Calculated properties

formula; space group; theory; remark; result
Cs2InBr5; I4mm; HSE06 hybrid DFT; -; "arithmetic mean of the Voigt and Reuss shear moduli 2.60 GPa; Hill Young's modulus EH 7.02 GPa; stiffness matrix element C11 11.84 GPa; stiffness matrix element C12 5.55 GPa; stiffness matrix element C13 6.13 GPa; stiffness matrix element C33 10.97 GPa"
Mg2Cr2O7; C2/m; GGA-PBEsol; -; "arithmetic mean of the Voigt and Reuss shear moduli 52.15 GPa; Hill Young's modulus EH 136.9 GPa; maximum spin magnetic moment on a single atom 0.799 μB; Poisson's ratio νH in the Hill approximation 0.312; polycrystalline longitudinal sound velocity 7.485 km/s; polycrystalline transverse sound velocity 3.910 km/s"
Ga2GeSe; I-42d; PET-OMAD-S (machine-learned potential); -; "arithmetic mean of the Voigt and Reuss shear moduli 27.65 GPa; Hill Young's modulus EH 70.95 GPa; stiffness matrix element C11 78.69 GPa; stiffness matrix element C12 44.13 GPa; stiffness matrix element C13 41.06 GPa; stiffness matrix element C33 80.62 GPa"
HgZnSSe; Cm; GGA-PBEsol; -; "arithmetic mean of the Voigt and Reuss shear moduli 19.95 GPa; Hill Young's modulus EH 53.96 GPa; Poisson's ratio νH in the Hill approximation 0.352; polycrystalline longitudinal sound velocity 3.647 km/s; polycrystalline transverse sound velocity 1.741 km/s; ΘD (elastic) 202.7 K"
SnSi3; Cm; GGA-PBEsol; -; "arithmetic mean of the Voigt and Reuss shear moduli 35.39 GPa; Hill Young's modulus EH 89.64 GPa; alloy formation energy referenced to the Cmcm phases of silicon and tin 94.21 meV per atom; Poisson's ratio νH in the Hill approximation 0.266; empirically predicted hardness HV 5.344 GPa; polycrystalline longitudinal sound velocity 5.768 km/s"
Sr3Au2SnPb3; Cm; MACE-MPA-0 (machine-learned potential); doubtful: this method may have relaxed the cell to another structure than the given one; "arithmetic mean of the Voigt and Reuss shear moduli 12.40 GPa; Hill Young's modulus EH 32.81 GPa; frequency of the highest optical mode at Γ in the computed cell 129.1 1/cm; enthalpy of mixing ΔH_mix from the C2/m end members Sr3Au2Sn4 and Sr3Au2Pb4 -4.014 meV per atom"
ZrMoWO8; P3m1; PET-OMat-S+D3(BJ) (machine-learned potential); -; "arithmetic mean of the Voigt and Reuss shear moduli 11.71 GPa; Hill Young's modulus EH 31.49 GPa; Poisson's ratio νH in the Hill approximation 0.344"
W2Pt6CuAg3; I4mm; EAM (force field); -; "arithmetic mean of the Voigt and Reuss shear moduli 45.37 GPa; Hill Young's modulus EH 125.1 GPa; frequency of the highest optical mode at Γ in the computed cell 196.4 1/cm; enthalpy of mixing ΔH_mix from the P4/mmm end members WPt3Cu2 and WPt3Ag2 10.55 meV per atom; Poisson's ratio νH in the Hill approximation 0.378; polycrystalline longitudinal sound velocity 3.660 km/s"
Ta5VRhNi; Pmm2; PET-OMat-S (machine-learned potential); -; "arithmetic mean of the Voigt and Reuss shear moduli 86.34 GPa; Hill Young's modulus EH 226.7 GPa; frequency of the highest optical mode at Γ in the computed cell 290.4 1/cm; enthalpy of mixing ΔH_mix from the Pm-3 end members V6RhNi and Ta6RhNi 23.08 meV per atom; Poisson's ratio νH in the Hill approximation 0.313; polycrystalline longitudinal sound velocity 4.716 km/s"
Ba2CdZnO2S2; P3m1; GGA-PBEsol; -; "arithmetic mean of the Voigt and Reuss shear moduli 23.66 GPa; Hill Young's modulus EH 62.67 GPa; stiffness matrix element C11 95.95 GPa; stiffness matrix element C12 51.83 GPa; stiffness matrix element C13 42.44 GPa"
Cd3HgBeSTe4; Pm; PET-OMAD-S (machine-learned potential); -; "arithmetic mean of the Voigt and Reuss shear moduli 15.69 GPa; Hill Young's modulus EH 42.24 GPa; frequency of the highest optical mode at Γ in the computed cell 463.1 1/cm; enthalpy of mixing ΔH_mix from the R3m end members Cd4BeSTe4 and Hg4BeSTe4 -2.430 meV per atom; Poisson's ratio νH in the Hill approximation 0.346; polycrystalline longitudinal sound velocity 3.317 km/s"
Pd6AuSb2; C2/m; PET-OMat-S (machine-learned potential); -; "arithmetic mean of the Voigt and Reuss shear moduli 18.74 GPa; Hill Young's modulus EH 52.72 GPa; Poisson's ratio νH in the Hill approximation 0.407; polycrystalline longitudinal sound velocity 3.202 km/s; polycrystalline transverse sound velocity 1.268 km/s; ΘD (elastic) 166.1 K"
Zr4AuAs; P4/mcc; SevenNet-0 (machine-learned potential); -; "arithmetic mean of the Voigt and Reuss shear moduli 7.05 GPa; Hill Young's modulus EH 20.47 GPa; stiffness matrix element C11 139.7 GPa; stiffness matrix element C12 108.9 GPa; stiffness matrix element C13 104.7 GPa; stiffness matrix element C33 89.17 GPa"
BaBeAsH; P3m1; HSE06 hybrid DFT; -; "arithmetic mean of the Voigt and Reuss shear moduli 44.15 GPa; Hill Young's modulus EH 105.4 GPa; stiffness matrix element C11 122.9 GPa; stiffness matrix element C12 24.67 GPa; stiffness matrix element C13 30.46 GPa; stiffness matrix element C33 101.0 GPa"
MgPt3; Cmmm; EAM (force field); doubtful: it relaxed to a cell whose proportions differ from the given one's by over 8%; "arithmetic mean of the Voigt and Reuss shear moduli 46.24 GPa; Hill Young's modulus EH 128.7 GPa; Poisson's ratio νH in the Hill approximation 0.392"
wolframite-type GaNbO4; -; SevenNet-0 (machine-learned potential); -; "arithmetic mean of the Voigt and Reuss shear moduli 63.85 GPa; Hill Young's modulus EH 171.0 GPa; frequency of the highest optical mode at Γ in the computed cell 764.4 1/cm; Poisson's ratio νH in the Hill approximation 0.339; polycrystalline longitudinal sound velocity 6.791 km/s; polycrystalline transverse sound velocity 3.352 km/s"
Ca6SnSiO2; Fm-3m; GGA-PBEsol; -; "arithmetic mean of the Voigt and Reuss shear moduli 51.97 GPa; Hill Young's modulus EH 122.1 GPa; frequency of the highest optical mode at Γ in the computed cell 371.3 1/cm; enthalpy of mixing ΔH_mix from the Imma end members Ca3SiO and Ca3SnO 6.175 meV per atom; Poisson's ratio νH in the Hill approximation 0.175; polycrystalline longitudinal sound velocity 6.318 km/s"
LaNiSnSi; Cmcm; MACE-MPA-0 (machine-learned potential); -; "arithmetic mean of the Voigt and Reuss shear moduli 36.47 GPa; Hill Young's modulus EH 95.02 GPa; Poisson's ratio νH in the Hill approximation 0.302; polycrystalline longitudinal sound velocity 4.374 km/s; polycrystalline transverse sound velocity 2.328 km/s; ΘD (elastic) 279.6 K"
Sr3Zn2Ga; P-3m1; MACE-MPA-0 (machine-learned potential); -; "arithmetic mean of the Voigt and Reuss shear moduli 21.12 GPa; Hill Young's modulus EH 50.74 GPa; stiffness matrix element C11 57.87 GPa; stiffness matrix element C12 14.51 GPa; stiffness matrix element C13 12.63 GPa; stiffness matrix element C33 59.39 GPa"
Na6AsPS8; Pm; PET-MAD-S 1.6 (machine-learned potential); -; "arithmetic mean of the Voigt and Reuss shear moduli 5.14 GPa; Hill Young's modulus EH 14.47 GPa; frequency of the highest optical mode at Γ in the computed cell 537.7 1/cm; Poisson's ratio νH in the Hill approximation 0.408; polycrystalline longitudinal sound velocity 4.094 km/s; polycrystalline transverse sound velocity 1.614 km/s"
In3GaNAs3; Cm; PET-OMat-S (machine-learned potential); -; "arithmetic mean of the Voigt and Reuss shear moduli 28.43 GPa; Hill Young's modulus EH 73.34 GPa; Poisson's ratio νH in the Hill approximation 0.290; empirically predicted hardness HV 4.293 GPa; polycrystalline longitudinal sound velocity 4.152 km/s; polycrystalline transverse sound velocity 2.260 km/s"
Rb4PtAsP; C2/m; MACE-MPA-0 (machine-learned potential); -; "arithmetic mean of the Voigt and Reuss shear moduli 5.18 GPa; Hill Young's modulus EH 13.91 GPa; frequency of the highest optical mode at Γ in the computed cell 352.9 1/cm; enthalpy of mixing ΔH_mix from the R-3m end members Rb4PtAs2 and Rb4PtP2 -0.268 meV per atom; Poisson's ratio νH in the Hill approximation 0.344; polycrystalline longitudinal sound velocity 2.396 km/s"
BaPdO3; P63mc; GGA-PBEsol; -; "arithmetic mean of the Voigt and Reuss shear moduli 28.14 GPa; Hill Young's modulus EH 74.51 GPa; stiffness matrix element C11 120.6 GPa; stiffness matrix element C12 43.59 GPa; stiffness matrix element C13 28.88 GPa; stiffness matrix element C33 198.8 GPa"
La2InGa; P4/mmm; PET-OMat-S (machine-learned potential); -; "arithmetic mean of the Voigt and Reuss shear moduli 19.60 GPa; Hill Young's modulus EH 51.83 GPa; stiffness matrix element C11 59.26 GPa; stiffness matrix element C12 42.51 GPa; stiffness matrix element C13 43.16 GPa; stiffness matrix element C33 60.68 GPa"